Simulation summary

A (110) slab of Al4Ni3Rh (P4/mmm, #123) (10.2 Å film) was studied in HSEsol, where its mean density of states in a window of roughly ±0.2 eV centred on E_F equals 0.350 states/eV per atom. Within DFT (r2SCAN), Zn3Ni2Nb (P4/mmm, #123) is found to have a mean density of states in a window of roughly ±0.2 eV centred on E_F of 0.482 states/eV per atom. Within DFT-PBEsol, MoFe2Al (Fm-3m) (remark: not the ground state) is found to have a mean density of states in a window of roughly ±0.2 eV centred on E_F of 0.926 states/eV per atom, a mean carrier speed at the Fermi energy of 1.852 10⁵ m/s, a DOS spin polarization near E_F of 80.47 % and a maximum site-projected spin moment of 0.449 Bohr magnetons. The (11-20) surface of Sc4GaAlN2 (P-6m2) (8.0 Å film) was studied in DFT (LDA), where its mean density of states in a window of roughly ±0.2 eV centred on E_F equals 0.680 states/eV per atom. Al2NbTa2 (P4/mbm, #127) was studied in DFT (r2SCAN), where its mean density of states in a window of roughly ±0.2 eV centred on E_F equals 0.317 states/eV per atom. Within rev-vdW-DF2, the (100) surface of Ag2CuSbSe4 (I-42m) (5.7 Å film) is found to have a mean density of states in a window of roughly ±0.2 eV centred on E_F of 0.484 states/eV per atom. Within r2SCAN-L, MoTa5 (P-3m1, #164) is found to have a mean density of states in a window of roughly ±0.2 eV centred on E_F of 1.116 states/eV per atom. Within DFT-PBEsol, Pt5Al (P4/mmm) is found to have a mean density of states in a window of roughly ±0.2 eV centred on E_F of 1.132 states/eV per atom. A (11-20) slab of Ga3CuSc2 (P3m1, #156) (4.2 Å film) was studied in DFT (r2SCAN), where its mean density of states in a window of roughly ±0.2 eV centred on E_F equals 0.801 states/eV per atom. A (100) slab of PtB (I4/mmm, #139) (5.7 Å film) was studied in DFT (LDA) (remark: doubtful), where its mean density of states in a window of roughly ±0.2 eV centred on E_F equals 0.247 states/eV per atom. Within hybrid DFT (HSE06), the (001) surface of WIr8 (I4/mmm) (7.7 Å film) is found to have a mean density of states in a window of roughly ±0.2 eV centred on E_F of 0.978 states/eV per atom. Within optB88-vdW, Pt2YCa (Fm-3m, #225) is found to have a mean density of states in a window of roughly ±0.2 eV centred on E_F of 0.436 states/eV per atom and a mean carrier speed at the Fermi energy of 7.960 10⁵ m/s. A slab model of the (010) surface of Ni3AsS (about 13 Å thick (on the ordered crystal's own axes), with O for the outermost S) was studied in DFT (r2SCAN), where its mean density of states in a window of roughly ±0.2 eV centred on E_F equals 0.799 states/eV per atom. A (001) slab of WUC2 (Pnma, #62) (16.5 Å film) was studied in DFT-PBEsol, where its mean density of states in a window of roughly ±0.2 eV centred on E_F equals 0.990 states/eV per atom. Nb2ZrC3 (Immm, #71) was studied in hybrid DFT (HSE06), where its mean density of states in a window of roughly ±0.2 eV centred on E_F equals 0.258 states/eV per atom. Within hybrid DFT (HSE06), a (0001) slab of Ga2Au2Sb (P6_3/mmc, #194) (12.8 Å film) is found to have a mean density of states in a window of roughly ±0.2 eV centred on E_F of 0.273 states/eV per atom.